Simulation summary

## Hf3O(0001) in R-3c
learned potential, on a structure that it relaxed and DFT didn't results
oxygen adsorption energy predicted by a machine-learning interatomic potential on a structure optimised by the potential rather than by DFT: -3.64 eV